DFT results

When CsRbAgAuSSe [P1] is calculated with PET-MAD-S 1.6 (machine-learned potential), the excess enthalpy over a mechanical mixture of Amm2 CsRbAg2SSe and Amm2 CsRbAu2SSe is -14.70 meV/atom. We ran r2SCAN0 on Ag1 Au3 Cs2 Rb2 S2 Se2 [P1] (remark: doubtful: it includes the strain energy of another functional's geometry) and found that its excess enthalpy over a mechanical mixture of Amm2 CsRbAg2SSe and Amm2 CsRbAu2SSe is -5.193 meV/atom.